Simulation summary

| Compound | Space group | Case | Method | ΔH_f [eV atom⁻¹] |
|---|---|---|---|---|
| Ga5As3Te3 | Pc | - | r²SCAN | -0.41 |
| TiBe8Sn7As12P4 | P1 | - | r²SCANh | -0.28 |
| MgVSi2O6 | C2/c | - | r²SCAN+U | -2.94 |
| NaLi2BO3 | Pmmn | - | r²SCAN | -2.32 |
| LaPt4Ga6 | P-6m2 | - | r²SCAN | -0.84 |
| VAl10 | Fd-3m | - | r²SCAN | -0.10 |
| CaCdSi2P4 | C2 | - | r²SCAN+rVV10 | -0.48 |
| Ni32Si32F | Cm | spin polarisation off | r²SCAN | -0.46 |
| YCu5Al7 | Imm2 | - | r²SCAN | -0.38 |
| Mg3TaPt12 | P4/mmm | - | r²SCAN | -0.70 |
| Zr3ZnN | Cmcm | - | GGA-PBEsol | -1.00 |
| Y4AlN3 | P63/mmc | - | r²SCAN+rVV10 | -1.57 |
| LuGa31O48 | R3 | - | B3LYP | -1.99 |
| BiPdTe | P213 | - | r²SCAN+rVV10 | -0.36 |
| SrZr8Nb7C16 | P-1 | - | r²SCAN | -0.69 |
| Ir3InGa2 | P-3m1 | - | r²SCAN | -0.27 |
| K3GaTe3 | P21/c | - | r²SCAN+rVV10 | -1.04 |
| Y2NiRh4B4 | Fmmm | - | r²SCAN | -0.72 |
| YZr2Sn | Cmcm | - | GGA-PBEsol | -0.52 |
| LuMnSn2 | P21/m | - | r²SCAN | -0.22 |
| CdZn3Te4 | P-43m | - | HSE06+D3 | -0.51 |
| HfAs | Cmcm | - | r²SCAN | -1.08 |
| Cu2InAlS4 | I-4 | - | r²SCAN+rVV10 | -0.80 |
| CdBe2Te3 | Fdd2 | - | r²SCAN+rVV10 | -0.45 |
| Ba2P2S6 | P21/c | - | HSE06 | -1.32 |
| BiSc4Te3 | I4/mmm | - | GGA-PBEsol | -1.06 |
| LiBC | P63/mmc | - | r²SCAN | -0.45 |
| Sr3GaGe3 | Imm2 | - | r²SCAN | -0.66 |
| ZrBe | Pm-3m | - | r²SCAN | -0.12 |
| Hf2Pt3 | I4/mmm | - | r²SCAN+rVV10 | -1.18 |
| SrAu5Cd | I-4m2 | - | r²SCAN | -0.46 |
| W7Mo24Pt | Fm-3m | - | r²SCAN | 0.01 |